Computed values

Task: estimate the the study of a defect in HSE06 (with r2SCAN's lattice and size correction) result for an O vacancy in ZnAgNaGeO4 (I-4).
Answer: HSE06 donor charge transition level below the conduction band minimum 1.67 eV and HSE06-calculated depth of the deepest anion vacancy defect level, measured from the nearer of the VBM and CBM 0.80 eV

Q: What does the study of a defect in HSE06 (with r2SCAN+rVV10's lattice and size correction) give for an O vacancy in CdCa3O4 (P4/mmm)?
A: The HSE06 donor charge transition level below the conduction band minimum is 1.19 eV and the HSE06-calculated depth of the deepest anion vacancy defect level, measured from the nearer of the VBM and CBM is 1.53 eV.